DFT results

Calculations on the reaction CCN* → CN* + C* on Si-terminated Mo3Si(110) with rev-vdW-DF2 (remark: this method missed its lab check) yield an ETS − EIS, with the adsorbed reactant as initial state of 1.62 eV. Calculations on a free-standing (001) film of 3 cation layers cut from monoclinic (P21/c) HfO2 (bare) with r2SCAN+rVV10 (remark: not checked against measurements; it may have no barrier to the lower form; only metastable; the k-mesh can miss a band edge) yield a bulk-referenced EA on the higher-vacuum-level side of the slab of 3.30 eV and an electron affinity (EA) based on the bulk conduction band edge, on the side where the vacuum level is lower of 3.07 eV.